Calculated properties

According to r2SCAN+rVV10, SbOSe (space group C2) has an electric field gradient V_zz at Sb of -30.1 ×10²¹ V/m², an electric field gradient asymmetry η at the antimony nucleus of 0.15, a modulus of the antimony nuclear quadrupole coupling e²Qq/h of 396 MHz, a highest Sb NQR frequency of 118 MHz, an electric field gradient V_zz at O of 8.49 ×10²¹ V/m² and an electric field gradient asymmetry η at the oxygen nucleus of 0.68.

According to DFT-r2SCAN, Ca3Rh8B6 (space group Fmmm) has an average QTAIM atomic volume of Ca of 12.7 Å^3, an average QTAIM atomic volume of Rh of 17.3 Å^3 and an average QTAIM atomic volume of B of 8.6 Å^3.

According to DFT-r2SCAN, Ru2ZnSi (space group Cmcm) has a shear modulus of 81.2 GPa, an elastic modulus of 216 GPa, a Poisson's coefficient ν of 0.33, a crystal density of 9.17 g/cm³, a bulk modulus of 202 GPa and a universal elastic anisotropy (A_U) of 1.5.

At the r2SCAN+rVV10 level, Y2ScTe (space group Amm2) shows a formation enthalpy of -0.72 eV per atom.

According to DFT-r2SCAN, YBS3 (space group P2_1/c) has a formation enthalpy of -1.43 eV per atom.

According to DFT-r2SCAN, YIrGa6 (space group P4/mmm) has an electric field gradient V_zz at Y of 6.04 ×10²¹ V/m² and an electric field gradient asymmetry η at the yttrium nucleus of 0.00.

According to DFT-r2SCAN, NbV5Ru6 (space group Cmmm) has a density of electronic states at ε_F of 1.00 per eV per atom.

According to r2SCAN+rVV10, Rb2NaAgCl5 (space group Cmc2_1) has an average volume per atom of 27.6 Å3/atom.

According to DFT-r2SCAN, MnNi5Zn2 (space group I4/mmm) has a calculated VBM–CBM gap of 0.00 eV.

At the r2SCAN+U level, Ca2NiCoSi4O12 (space group C2) shows an avg. spin mag. moment per Ni (own + induced) of 2 Bohr magnetons and an avg. spin mag. moment per Co (own + induced) of 3 Bohr magnetons.

At the r2SCAN+rVV10 level, Th6PSe3S2 (space group C2/m) shows an interband part of Im ε(ω) at a photon energy of 3 eV of 2.8 and an interband part of Im ε(ω) at a photon energy of 5 eV of 6.4.

According to r2SCAN shifted to the HSE06 gap, SrMnPF (space group P4/nmm) has a n(E ⊥ c) at 589 nm of 3.38 and a refractive index at 589 nm for light polarized along c of 2.53.